Computed values

RuNi3Cu4 in Cmm2 by PBEsol (remark: without LO-TO splitting) → highest zone-center phonon 297 cm⁻¹
BaSrSeTe in R3m by PBEsol → electron effective mass 0.37 electron masses
Pd3Al in P63/mmc by PBEsol → formation energy -0.63 eV per atom
NaAgH2S2 in Pm by r²SCAN → calculated smallest direct gap 2.086 eV
Mn2 Mo1 in C2/m by r²SCAN (remark: doubtful) → magnetic moment 1.70 μB per atom
Al1 N3 Sc1 Y1 in Imm2 by HSE06 → calculated smallest direct gap 2.285 eV
Al2 As1 Ga2 Sb3 in P3m1 by CAM-B3LYP → calculated band gap 3.09 eV
Ni1 Pt2 Ta1 in I4/mmm by EAM (force field) (remark: doubtful: it relaxed to a cell whose proportions differ from the given one's by over 8%; without LO-TO splitting) → highest zone-center phonon 213 cm⁻¹